According to r²SCAN+rVV10, Ac2BaLa3Sb2Te4 (space group P4/mmm, no. 123) has an E_form of -1.8 eV/atom.
At the HSE06 level, AsCs7Te2 (space group P2/m, no. 10) shows a theoretical minimum direct band gap of 0.90 eV and a theoretical fundamental gap including spin–orbit effects of 0.88 eV.